First-principles data

Within PBEsol, Mg4Ta2WAu5 [P4/mmm] is found to have a density of 13.08 g/cm³, an energy above competing phases of 45 meV/atom and a states at Fermi level of 0.40 per eV per atom.
VTcTe [F-43m] was studied in HSE06, on the structure from r2SCAN+rVV10, of the electrons alone, at long wavelengths, where its birefringence in HSE06 equals 0.000 and its refractive index in HSE06 equals 4.900.
Within r2SCAN+rVV10, HfGe4S6 [R3c] is found to have a volume of 22.1 Å³/atom.
The (110) surface of Ca2InGa [Fm-3m] was studied in PBEsol, where its work function equals 3.16 eV.
Within rev-vdW-DF2, CsAu3 [P-62m] is found to have a volume of 31.9 Å³/atom.
Within r2SCAN, NaPb4LaSe6 [I41/amd] (temperature: 300) is found to have a lattice thermal conductivity in its best direction at 300 K by the Boltzmann equation in r2SCAN of 1.30 W/(m K), a mean lattice thermal conductivity with one isotope of each element at 300 K by the Boltzmann equation in r2SCAN of 1.16 W/(m K), a share of the heat-carrying phonons' scattering that is by four-phonon collisions at 300 K by the Boltzmann equation in r2SCAN of 15.9 %, a free path beyond which half of the heat is carried at 300 K by the Boltzmann equation in r2SCAN of 7.7 nm, a lattice thermal conductivity along a at 300 K by the Boltzmann equation in r2SCAN of 1.30 W/(m K) and a lattice thermal conductivity along b at 300 K by the Boltzmann equation in r2SCAN of 1.30 W/(m K).
The (011) surface of karrooite (MgTi2O5) [Cmcm] was studied in r2SCAN+rVV10, where its surface energy equals 1.22 J/m2.
Ca6Ti3Ta5N14 [P-3m1] was studied in r2SCAN, where its width of the clear window above the lowest plasmon equals 0.00 eV, its width of the hyperbolic range of photon energy equals 0.00 eV, its chroma C* equals 16, its lightness L* equals 52, its redness a* equals -6 and its yellowness b* equals -15.
Co3Ga3O8 [R-3m] was studied in r2SCAN, where its magnetic moment equals 0.00 μB/atom.
Within r2SCAN, ThCu2Si2 [I4/mmm] is found to have a density of 8.35 g/cm³, an energy above competing phases of -77 meV/atom, a cohesive energy of 5.21 eV/atom and a states at Fermi level of 0.27 per eV per atom.
Within r2SCAN, HoNiP [P63/mmc] is found to have a plasma energy in r2SCAN of 3.62 eV, a resistivity at 300 K of a square wire 8 nm wide in r2SCAN of 43.1 μΩ cm, a phonon-limited resistivity at 77 K by Ziman's formula in r2SCAN of 4.19 μΩ cm, a Drude lifetime of the electrons at 300 K in r2SCAN of 12.8 fs, a rise of the phonon-limited resistivity with temperature at 300 K of 0.375 % per K and a ratio of the highest to the lowest resistivity by direction in r2SCAN of 1.56.
Within r2SCAN, lithium metaborate (LiBO2) [R-3c] is found to have a formation energy of -2.45 eV/atom. Experiment gives LiBO2 (P21/c) a formation enthalpy of -1032.2 kJ/mol (298.15 K).
Within r2SCAN, from the Fermi surface, NaGa2As2 [R-3m] is found to have a mean plasma frequency of 2.47 eV.
Within r2SCAN, for the best-conducting or the mean polarisation, LiBi2 [Pnnm] (remark: above a zero of ε1 at 5.17 eV that is too damped to count) is found to have an energy of the lowest plasmon for the best-conducting or the mean polarisation of 13.30 eV.
SiPS [Pnma] was studied in HSE06, where its theoretical band gap equals 2.19 eV.
Within r2SCAN, CdZnSn2GeTe3Se2 [P3m1] is found to have a magnetic moment of 0.00 μB/atom.
InGa3N4 [Pmn21] was studied in a thermal average over PBEsol's bands (fitted to HSE06's), where its electrons' conductivity mass on HSE06's bands equals 0.182 mₑ.
Within r2SCAN, the CaAg2S2(01-11) surface [P-3m1] is found to have a surface energy of 0.39 J/m2.
MnNi6Cu [Fm-3m] was studied in r2SCAN, where its bulk modulus equals 194 GPa.
Within r2SCAN, K3LiGeO4 [Pbca] is found to have a density of 2.96 g/cm³, an energy above competing phases of 53 meV/atom and a cohesive energy of 4.02 eV/atom.
MnCoNi2 [P4/mmm] was studied in r2SCAN, where its shear modulus equals 82 GPa and its Young's modulus equals 213 GPa.
Ga2AlAs3 [Imm2] was studied in HSEsol, where its magnetic moment equals 0.00 μB/atom.
Within HSE06, Be2GeN2 [Cmc21] is found to have a theoretical band gap of 0.29 eV.
Within r2SCAN, the SrBi2O6(10-11) surface [P-31m] is found to have a surface energy of 0.78 J/m2.